- Rb3PdH5 (P4/mbm), Na on Rb's site, site 4h at 0.18 0.68 0.5: HSE06 trap level E_t − E_v (0/2+) 1.37 eV, trap depth E_c − E_t (0/2+) 2.44 eV
- monoclinic HfO2 (P21/c), La on Hf's site next to Sr on Hf's site: r2SCAN (remark: the host may rearrange around La_Hf–Sr_Hf(-1)) trap level E_t − E_v (3−/−) 0.82 eV
- SiSe2 (#122), arsenic dopant on a selenium site: HSE06 trap level E_t − E_v (0/+) 0.35 eV, trap depth E_c − E_t (0/+) 2.93 eV, trap level E_t − E_v (−/0) 1.61 eV, trap depth E_c − E_t (−/0) 1.66 eV
- alpha-quartz SiO2 (#154), hafnium-vacancy pair (Hf_Si–v_Si): HSE06 (remark: the host may rearrange around Hf_Si–v_Si(-1); Hf_Si–v_Si can rearrange into a lower defect) trap level E_t − E_v (−/0) 2.46 eV, trap depth E_c − E_t (−/0) 5.32 eV